* surface dissociation step CH2CHCH* + * → CHCHCH* + H* on Al/Co-terminated CoAl(110): r2SCAN+rVV10//rev-vdW-DF2 (remark: not checked against measurements; the slab's lower magnetic state isn't used) reaction energy with each species adsorbed separately -0.30 eV
* amorphous SiO2 with 4.1 OH per nm², reaction O-[C3H9Si]* + Ru(acac)3 → O-Ru(acac)2* + [C3H9Si]acac (Ru(acac)3 = tris(acetylacetonato)ruthenium) at a full inhibitor layer of (dimethylamino)trimethylsilane (bound by SiMe3(NMe2) + H* → SiC3H9* + C2H7N; 2.8 per nm²), less one molecule per cell,, 1.45 nm² cell: HSE06-D3(BJ)//r2SCAN+rVV10 (remark: not checked against measurements; one patch of a glass that a learned potential made; the slab has a lower form) E(adsorbed products) − E(separated reactants) 0.77 eV, energy of the separated products relative to the separated reactants 1.71 eV
* carbon-bridged OSG (SiCOH) with bridging CH2:O = 1:3 (model Si32C16O48H32), reaction Si-C + NH3 → Si-NH2 + H-C of one molecule with one Si-C bond, minimum from a search over such bonds: r2SCAN on r2SCAN+rVV10 geometries (remark: the same calculation in r2SCAN+rVV10 missed its lab check on reaction energies; the glass is a bond-switching model) net reaction energy E_rxn (reference: molecule in vacuum and empty glass matrix, negative values favorable) -0.46 eV
* a-Al2O3, surface OH number density = 7.2 per nm², etch step *Al + *OH + HCl(g) → *Al-Cl + H2O(g) (HCl turning OH into H2O), cell area 1.11 nm²: rev-vdW-DF2//r2SCAN+rVV10 (remark: not checked against measurements; one patch of a glass that a learned potential made; the surface is metastable, as it has a lower form) net reaction energy including product desorption, relative to the separated reactants -0.41 eV, ΔE_rxn (separated reactants → adsorbed products, before desorption) -0.69 eV, desorption energy of the gaseous reaction product 0.28 eV
* cyclo[C(CH2)CCCCHCH]_ad + O_ad → cyclo[C(CH)CCCCHCH]_ad + OH_ad on the (10-15) surface of Ru: r2SCAN+rVV10//rev-vdW-DF2 (remark: not checked against measurements) reaction energy with each species adsorbed separately 0.48 eV
* the reaction SiHBr* → SiBr* + H* on Mo(321): rev-vdW-DF2 (remark: not checked against measurements) reaction energy with each species adsorbed separately 0.31 eV
* non-crystalline HfO2 with 6.7 surface OH groups per square nanometer, reaction O-H* + HfI4 → O-HfI3* + HI at a full inhibitor layer of (dimethylamino)trimethylsilane (bound by SiMe3(NMe2) + H* → SiC3H9* + C2H7N; 2.5 per nm²), less one molecule per cell,, supercell area of 1.19 nm²: ωB97M-V//r2SCAN+rVV10 (remark: not checked against measurements; one patch of a glass that a learned potential made) E(adsorbed products) − E(separated reactants) -2.21 eV, energy of the separated products relative to the separated reactants -1.80 eV
* NO* dissociation to N* and O* on the Si-terminated NbSi2(10-12) surface: optB88-vdW//rev-vdW-DF2 (remark: not checked against measurements; the surface itself rearranges) reaction energy with each species adsorbed separately -3.36 eV
* CNC(CH3)NCO* → CH3C(N)NC* + CO* on Ir(111): rev-vdW-DF2 (remark: not checked against measurements) reaction energy with each species adsorbed separately -0.32 eV
* the reaction SiHOC(CH3)(CHC(CH3)(O))* → SiOC(CH3)(CHC(CH3)(O))* + H* on Co/Si-terminated CoSi(100): RPBE//rev-vdW-DF2 (remark: not checked against measurements) reaction energy with each species adsorbed separately 0.18 eV
* clean TiN(100), reaction HfCl4 → HfCl3* + Cl* at a full inhibitor layer of butanal (bound by butanal → C4H7O* + ½ H2; 5.6 per nm²), less one molecule per cell,, supercell area of 1.78 nm²: rev-vdW-DF2//r2SCAN+rVV10 (remark: not checked against measurements; other bonds change too) E(adsorbed products) − E(separated reactants) -1.38 eV
* chlorine-passivated Si(100)-2×1 surface with one chlorine atom on each dimer atom, etch step (*O)(*Si)(*SiCl)SiCl + Cl2(g) → (*O)(*Si)SiCl2 + *SiCl2 (Cl2 breaking the Si-Si dimer bond; O inserted in one of its back bonds), in-plane cell area of 1.18 nm²: HSE06-D3(BJ)//r2SCAN+rVV10 with a ωB97M-V cluster correction (remark: not checked against measurements; the molecule's second half may instead land elsewhere or escape) reaction energy from separated reactants to product -2.47 eV
* CH3C(O)CC(CH3)O* → CH3CCC(CH3)O* + O* on the Al-terminated RuAl(100) surface: optB88-vdW//rev-vdW-DF2 (remark: not checked against measurements) reaction energy with each species adsorbed separately 0.28 eV
* reaction Al(N(CH3)2)* + H* → Al* + HN(CH3)2* on Al-terminated θ-CuAl2(001): RPBE//rev-vdW-DF2 (remark: this method puts whole depositions too far uphill) reaction energy with each species adsorbed separately -0.26 eV
* CH3I* → CH3* + I* on the Si-terminated Mo3Si(110) surface: r2SCAN+rVV10//rev-vdW-DF2 (remark: not checked against measurements) reaction energy with each species adsorbed separately -1.20 eV
* Si-rich a-SiN:H with 13 at.% H (Si52N56H16 model), reaction Si-N + HF → Si-F + H-N of one molecule with one Si-N bond, minimum from a search over such bonds: PBE0-D3(BJ) on r2SCAN+rVV10 geometries (remark: the same calculation in r2SCAN+rVV10 missed its lab check on reaction energies; the glass is a bond-switching model) net reaction energy E_rxn (reference: molecule in vacuum and empty glass matrix, negative values favorable) -1.83 eV
* reaction Ta(N(CH3)2)4(NH2)* + H* → Ta(N(CH3)2)3(NH2)* + HN(CH3)2* on N-terminated ε-TaN(10-11): r2SCAN+rVV10//rev-vdW-DF2 (remark: this method puts whole depositions too far uphill) reaction energy with each species adsorbed separately -1.48 eV
* the reaction CH2C* → CH2* + C* on W(110): RPBE//rev-vdW-DF2 (remark: not checked against measurements) reaction energy with each species adsorbed separately -0.18 eV
* clean Ge(001)-(2×1), reaction Bi (adatom) + Ge (top layer) → Bi (top layer) + Ge (adatom) (an adatom's exchange into the top layer), surface supercell of 2.56 nm²: RPBE//r2SCAN+rVV10 (remark: not checked against measurements) Δ_rE 0.00 eV
* Al–F bond scission on Al-terminated Al3Ta(110) (*Al(CH3CH(CH2)CH3)F2 → *Al(CH3CH(CH2)CH3)F + *F): rev-vdW-DF2 (remark: this method puts whole depositions too far uphill) reaction energy with each species adsorbed separately 0.73 eV
* decomposition SiFI2* → SiI2* + F* over Si-terminated PtSi(011), indexed with b < a < c: r2SCAN+rVV10//rev-vdW-DF2 (remark: not checked against measurements) reaction energy with each species adsorbed separately -0.41 eV
* CH2C(CH2)C(CH)CH_ads → CH2C(CH2)CCH_ads + CH_ads step on the Ru/Si-terminated surface of CsCl-type RuSi(110): optB88-vdW//rev-vdW-DF2 (remark: not checked against measurements; the surface itself rearranges) reaction energy with each species adsorbed separately 0.49 eV
* the reaction SiH3F* → SiH3* + F* on Si-terminated tetragonal MoSi2(112): r2SCAN+rVV10//rev-vdW-DF2 (remark: not checked against measurements) reaction energy with each species adsorbed separately -1.27 eV
* surface reaction WBr5* + SiCl3* ⟶ WBr4* + SiBrCl3* on the Si-terminated tetragonal WSi2(112) slab: rev-vdW-DF2 (remark: this method puts whole depositions too far uphill; the surface itself rearranges) reaction energy with each species adsorbed separately 0.96 eV